compound & space group & theory & result \\
\hline
B2 InPd & - & r²SCAN & compression modulus 132 GPa \\
trigonal NiCo2Fe3 & P-3m1 & GGA-PBEsol & magnetic moment 2.1 Bohr magnetons per atom \\